First-principles data

| Formula | Case | Theory | Remark | Result |
|---|---|---|---|---|
| HfCp(NMe2)3 adsorbed on bare RuAl(110) | molecular adsorption, coverage 1.00 nm⁻² | r2SCAN+rVV10 | this method missed its lab check; partly dissociated, with a bond stretched by over 18%; at best metastable, as a reacted form is lower in r2SCAN+rVV10 | adsorption energy (negative if bound) -3.12 eV |
| SiH2(NHtBu)2 adsorbed on Si(111), with one CH3 on each top Si atom | molecular adsorption, coverage 0.65 nm⁻² | RPBE-D3//r2SCAN+rVV10 | not checked against measurements | adsorption energy (negative if bound) -0.48 eV |
| AlH(CH3)2 on Al/Sc-terminated Al3Sc(111) at an initial Al adatom coverage of 16.4 × 10¹⁴ cm⁻² | 1.16 nm² of surface per periodic cell | rev-vdW-DF2 | this method missed its lab check on clean surfaces; the surface itself rearranges; the layer rearranges into a lower form than its reference; an adsorbed state may be short-lived | adsorption energy (negative if bound) -1.55 eV; change in adsorption energy from the clean surface (positive if weaker) 0.08 eV |
| adsorbed OH on the distorted bare c-TaN(100) surface | molecular adsorption, coverage 0.65 nm⁻² | vdW-DF2 | the same calculation in r2SCAN+rVV10 missed its lab check; the thin slab distorts; the surface is metastable, as it has a lower form | adsorption energy (negative if bound) -4.48 eV |
| Al(CH3)3 adsorbed on Al-terminated theta-CuAl2(001) | - | rev-vdW-DF2 | this method missed its lab check | adsorption energy (negative if bound) -0.98 eV; formation energy (against Al(s), CH4(g) and H2(g)) 1.02 eV |
| CH3Cl on the Si-terminated C49-TiSi2(021) surface (a < c < b) | - | optB88-vdW//rev-vdW-DF2 | the same calculation in rev-vdW-DF2 missed its lab check | adsorption energy (negative if bound) -0.33 eV; formation energy (against CH4(g), HCl(g) and H2(g)) 0.49 eV |
| NH2 adsorbed on α-cristobalite SiO2(101) with a mixed termination of 2.4 trimethylsiloxy and 2.4 OH nm⁻² | molecular adsorption, coverage 0.61 nm⁻² | ωB97M-V//r2SCAN+rVV10 | not checked against measurements; one of several forms of this termination; at best metastable, as a reacted form is lower in r2SCAN+rVV10 | adsorption energy (negative if bound) -0.59 eV |
| Al(CH3CH(CH2)CH3)2(acac) on Al/Ni-terminated NiAl(110) | acac: acetylacetonate | r2SCAN+rVV10//rev-vdW-DF2 | the same calculation in rev-vdW-DF2 missed its lab check | adsorption energy (negative if bound) -1.45 eV; formation energy (against Al(s), CH4(g), H2O(g) and H2(g)) 8.31 eV |
| adsorbed CH3C(CH3)NH on Al-terminated Al3Ta(110) | - | rev-vdW-DF2 | this method missed its lab check | adsorption energy (negative if bound) -1.26 eV; formation energy (against CH4(g), NH3(g) and H2(g)) 1.86 eV |
| Al(CH3)2F on the Al/Rh-terminated (110) surface of RhAl | - | RPBE//rev-vdW-DF2 | the same calculation in rev-vdW-DF2 missed its lab check | adsorption energy (negative if bound) -0.74 eV; formation energy (against Al(s), CH4(g), HF(g) and H2(g)) -0.70 eV |
| HexSH adsorbed on amorphous Al2O3 with 7.2 OH per nm² | molecular adsorption, coverage 0.45 nm⁻² | RPBE-D3//r2SCAN+rVV10 | not checked against measurements; one small patch, and a learned potential made the glass; the surface is metastable, as it has a lower form | adsorption energy (negative if bound) -1.04 eV |
| Rh(acac)3 adsorbed on Si-terminated MnP-type RhSi(011) (axes b < a < c) precovered with 2.5 N(CH3)2 per nm² | 1.58 nm² cell, acac: acetylacetonate | rev-vdW-DF2 | this method missed its lab check on clean surfaces | adsorption energy (negative if bound) -1.11 eV |